crystal	symmetry	case	method	remark	result	measured
RbEr₂Cu₃Se₅	#63	-	r2SCAN	-	hole mass (along a) 0.33 m_e; hole mass (along c) 1.1 m_e; hole mass (along b) 2.8 m_e	-
Cs₃Al₂Bi₃	#11	-	HSE06	-	calculated least direct gap 1.06 eV; calculated band gap with spin-orbit coupling 0.58 eV; calculated least direct gap with spin-orbit coupling 0.61 eV	-
Ag₆Zn₆Sn	#71	-	r2SCAN	-	permittivity at 633 nm (ε1) -25; permittivity at 633 nm (ε2) 31	-
CuHgPtO₄	#74	-	r2SCAN shifted to the HSE06 gap	-	refractive index at 589 nm (along a) 2.90; refractive index at 589 nm (along b) 3.03; refractive index at 589 nm (along c) 2.85	-
SrAgAu	P-6m2	-	r2SCAN	-	states at the Fermi level 0.32 per eV per atom	-
Co4Rh3	I4/mmm	-	r2SCAN	-	mean interband ε2 from 800 to 2500 nm 53	-
VMnPd₆	#123	-	r2SCAN	metallic, and in good metals electrons carry most of the heat	electronic thermal conductivity by Wiedemann Franz at 300 K (PBEsol) 26 W/(m K); bulk over shear modulus 2.53; longitudinal sound speed 4.96 km/s; transverse sound speed 2.52 km/s; mean sound speed 2.83 km/s; Debye temperature 344 K; minimum lattice thermal conductivity 0.93 W/(m K)	-
BaMg₂Se₃	#71	-	r2SCAN+rVV10	-	hole mass (along b) 0.26 m_e; hole mass (along c) 0.64 m_e; hole mass (along a) 1.2 m_e	-
Ni7In2GaAs2	C2/m	-	r2SCAN	-	colour CIELAB (L*) 82; colour CIELAB (a*) 0.00; colour CIELAB (b*) 7; colour CIELAB (C*) 7	-
Y₂PtAuAl₄	#38	-	r2SCAN	-	states at the Fermi level per eV per atom of its element (Y 4d) 0.44; states at the Fermi level per eV per atom of its element (Pt 5d) 0.098; states at the Fermi level per eV per atom of its element (Au 5d) 0.048; states at the Fermi level per eV per atom of its element (Al 3p) 0.16	-
La₈RuIrPd₂	#10	-	r2SCAN	-	states at Fermi level with spin-orbit coupling 0.83 per eV per atom	-
LaCr₂CmO₆	#26	-	HSE06	-	sizes of the largest moments within atomic spheres (Cm) 6.44 μB; sizes of the largest moments within atomic spheres (Cr) 2.40 μB	-
Ca₂CrRhO₆	#14	-	r2SCAN+U	-	site moments (Cr) 2.02 μB; site moments (Rh) -0.61 μB	-
KGdTeSe	#160	-	r2SCAN+rVV10 shifted to the HSE06 gap	-	refractive index at 589 nm (across c) 2.81; refractive index at 589 nm (along c) 2.50	-
Cs₄H₂BrCl	#10	-	r2SCAN+rVV10	-	electron mass (along b) 0.53 m_e; electron mass (along a) 0.53 m_e; electron mass (normal to the ab plane) 0.59 m_e	-
Ce2Ir4GeSi3	P-4m2	-	r2SCAN	-	electrons per atom (filled shells, Ce 5d) 2.4; band centre from the Fermi level (filled shells, Ce 5d) -3.00 eV; electrons per atom (filled shells, Ce 4f) 1.1; band centre from the Fermi level (filled shells, Ce 4f) -0.62 eV; electrons per atom (filled shells, Ir 5d) 8.0; band centre from the Fermi level (filled shells, Ir 5d) -3.40 eV	-
SrCaCuGe₂Si	#69	-	r2SCAN	-	mean interband ε2 from 800 to 2500 nm 13	-
NiMn₅O₁₂	#12	-	HSE06	-	calculated band gap 2.85 eV	-
Sc₆As₃P₂Te	#12	-	r2SCAN	-	unscreened plasma energy of free electrons 3.20 eV; least unscreened plasma energy over polarisations 3.05 eV; lowest plasmon 17.31 eV; interband onset 0.70 eV; sunlight absorbed by an opaque piece 61 %; daylight through a 10 nm film 34 %	-
MnNi5Al4	P4/mmm	-	r2SCAN	-	formation energy -0.59 eV/atom	-
NH₄Au(SCN)₂	#15	-	r2SCAN+rVV10 shifted to the HSE06 gap	-	refractive index at 589 nm (at 3° from a) 1.90; refractive index at 589 nm (nearly perpendicular to the ab plane) 2.14; refractive index at 589 nm (along b) 2.30	-
CsNa₂NpO₅	#71	-	HSE06	-	calculated band gap 2.96 eV	-
CaPu(BO₃)₂	#148	-	HSE06	-	calculated least direct gap 3.27 eV	-
CrPu(BO₃)₂	#148	-	HSE06	-	calculated band gap 3.15 eV	-
Ta₂Al₃	#12	-	r2SCAN	-	formation energy -0.27 eV/atom	Ta2Al3 (phase not stated): formation enthalpy -94.6 kJ/mol (298 K, Knudsen effusion mass spectrometry)
Mg6AgIn2	P-62m	-	r2SCAN	-	mean Bader basin volume (Mg) 8.4 Å³; mean Bader basin volume (Ag) 47.6 Å³; mean Bader basin volume (In) 48.2 Å³	-
Hf₄BSe₅	#12	-	r2SCAN	-	colour CIELAB (L*) 68; colour CIELAB (a*) -1; colour CIELAB (b*) 1; colour CIELAB (C*) 2	-
ZnSn2F6	P21/c	119Sn Mössbauer spectrum	r2SCAN	-	isomer shift against CaSnO3 or SnO2 (Sn) 3.43 mm/s; quadrupole splitting (Sn) 1.92 mm/s; field gradient Vzz (Sn) -23.1 ×10²¹ V/m²; field gradient's asymmetry (Sn) 0.13	-
Na₂PbCuF₆	#14	-	r2SCAN+U	-	magnetic moment 0.00 μB/atom	-
Ti₁₀Sn₆B	#162	-	r2SCAN	-	mean Bader basin volume (Ti) 12.3 Å³; mean Bader basin volume (Sn) 27.7 Å³; mean Bader basin volume (B) 16.6 Å³	-
C₇H₅Br₂NS	#14	-	r2SCAN+rVV10	-	hole mass (at 4° from the normal to the bc plane) 3.8 m_e; hole mass (along b) 8.1 m_e; hole mass (at 4° from c) 36 m_e	-
Y₂Ni₂Ge	#15	-	r2SCAN	-	unscreened plasma energy of free electrons 2.31 eV; least unscreened plasma energy over polarisations 2.12 eV; lowest plasmon 14.54 eV; plasmonic quality −ε1/ε2 at 633 nm 0.09; sunlight absorbed by an opaque piece 44 %; daylight through a 10 nm film 28 %	-